Calculated properties

Compound; Space group; System; Functional; Remark; Electron effective mass [electron masses]
Ag₂InAsSe₄; Aem2; -; hybrid DFT (HSE06); -; 0.55
Ba6PtS5; C2/m; -; DFT (r2SCAN); doubtful; 1.30
CuIrS₂; P2₁/m; -; DFT (r2SCAN); -; 0.37
ilmenite-type ZnGeO3; R-3; -; DFT (LDA); -; 0.23
MoTe₂; P6̄m2; 2D sheet, 1L; HSE12; -; 0.43
PH₄Br; P4/nmm; -; r2SCAN+D3(BJ); -; 0.46
ZrS₂Br₂; P1̄; 2D sheet, N = 2 layers; rVV10; -; 3.11
Cs₂Rb₂Na₈As₃P; Fmm2; -; DFT (r2SCAN); -; 0.14
BaSrBiCl; Cm; -; rMS-RPBEl; doubtful; 0.44
GeBiTe₃; P3̄1m; 2D sheet, N = 3 layers; r2SCAN+D3(BJ)-ATM; doubtful; 0.11
ScCuOS; R3̄m; -; r2SCAN+rVV10; -; 1.32
K₄LiCuAsSb; Cm; -; DFT (PBEsol); -; 0.22
Sr2CN2F2; P-3m1; -; r2SCAN+D4; -; 0.61
RbScGeCl6; P312; -; DFT (PBEsol); doubtful; 7.69
Sr₂BiI; R3̄m; -; DFT (PBEsol); doubtful; 0.35
HBiSe2O6; Cc; sheet, 3 layers; rVV10; -; 2.25
Sr₂ZnPAs; Cmc2₁; -; GAM; doubtful; 0.33
HfSnS₄; P2₁/m; -; SCAN; -; 0.85
Mg₂CdHgZn₂Te₆; C2; -; MVS; -; 0.20
Ca₂AlBiO₆; P2₁/c; -; r2SCAN+D3(BJ)-ATM; -; 0.69
Rb5AuO2Te; P4/mmm; -; PBEsol+D3(BJ); -; 0.90
Ca₄GeTe₅; I4; -; DFT (LDA); doubtful; 0.36
Mg₂Cd₂ZnS₅; Imm2; -; HSE12s+SOC; -; 0.22
Ge₂Bi₂S₅; P3̄m1; -; DFT (LDA); -; 0.21